Simulation summary

formula, symmetry, case, theory, result
ordered Hf₀.₁₂₅Zr₀.₈₇₅N, "C2/m, no. 12", "(001) plane strained biaxially by -2.25%, remaining dimensions unchanged", MACE-MPA-0 (machine-learned potential), strain energy 23.70 meV atom⁻¹; half-trace of the in-plane stress tensor (compression negative) -14.80 GPa
gamma′-Co₄N, -, FM ordering, DFT-LDA, total magnetic moment per atom 1.20 μB/atom
MnFe3, P4/mmm, -2% biaxial strain in the (110) plane, GGA-PBE, total magnetic moment per atom 1.85 μB/atom
KMnSnF₇, "Cmcm, no. 63", -, PBE+U, "calculated lowest unoccupied minus highest occupied band energy on the Brillouin-zone sampling grid (can exceed the band gap, 0 if smaller than 0.1 eV) 2.73 eV"
VTa₂NbO₈, "Pm, no. 6", -, GGA-PBEsol, lattice parameter along the a axis 4.789 Å; b lattice parameter 2.951 Å; lattice constant c 9.609 Å; theoretical density 7.749 g/cm3; mean nearest-neighbor separation 1.962 Å; lattice angle β of the conventional cell 90.34 °
SnGe3S4, Cmmm, -, GGA-PBEsol, theoretical density 4.800 g/cm3; mean nearest-neighbor separation 2.684 Å; lattice parameter along the a axis 7.706 Å; b lattice parameter 10.88 Å; lattice constant c 3.838 Å; mean S-site bond distance (CN = 6) 2.720 Å
Pt6Au5Zn, P-6m2, -0.8% biaxial strain in the (10-10) plane, GGA-PBEsol, volume per atom 15.6 A^3/atom
boehmite (HAlO₂), "Cmc2₁, no. 36", "(010) plane strained biaxially by +1.6%, remaining dimensions unchanged", PBE+D3(BJ), strain energy 4.560 meV atom⁻¹; half-trace of the in-plane stress tensor (compression negative) 6.150 GPa